Simulation summary

PBEsol on r2SCAN geometries predicts that a recoiling O atom in Al2O3 (corundum structure, bonded to 4 Al, 190-atom cell at 0 K, kicked about 3° off [11-20], 24° from pointing at a bonded neighbour, on a line that passes 0.2 Å from the O atom 4.8 Å ahead, one trajectory after a recoil of 42.8 eV) (remark: not checked against measurements) has a stored energy E_stored of the displacement damage after structural relaxation of 10.88 eV.
PBEsol on r2SCAN geometries predicts that a recoiling N atom in Si3N4 (β-Si3N4 structure, on a threefold axis, bonded to 3 Si, 182-atom cell at 0 K, kicked along [-0.81 1 -0.19 -0.42], 18° from pointing at a bonded neighbour, on a line that passes 0.6 Å from the Si atom 1.6 Å ahead, one trajectory after a recoil of 32.6 eV) (remark: not checked against measurements) has a stored energy E_stored of the displacement damage after structural relaxation of 8.90 eV.
RPBE on r2SCAN geometries gives a recoiling Ge atom in SiGe [F-43m] (bonded to 4 Si, 144-atom cell at 0 K, kicked along [0.75 0.4 1], 54° from pointing at a bonded neighbour, on a line that passes 1.3 Å from the Ge atom 3.7 Å ahead, one trajectory after a recoil of 24.8 eV) (remark: not checked against measurements; may depend on the cell's size, as an interstitial ended nearer an image of its vacancy) a stored energy E_stored of the displacement damage after structural relaxation of 5.30 eV.